DFT results

With GGA-PBE, we obtain for ordered Sn0.25Ge0.25Si0.5O2 (P1) ((001) in-plane biaxial strain of +1%) an atomic volume of 17 Å³/atom.

Calculations on MnFePd6 (P4/mmm) with PET-OMat-S (machine-learned potential) yield an atomic volume of 15 Å³/atom.

With r2SCAN+D3(BJ)-ATM, we obtain for stannite-type Ag2ZnSnS4 an atomic volume of 23 Å³/atom.

With SevenNet-0+D3(BJ) (machine-learned potential), we obtain for Sc2Sb2Se3Te3 (Cm) an atomic volume of 27 Å³/atom.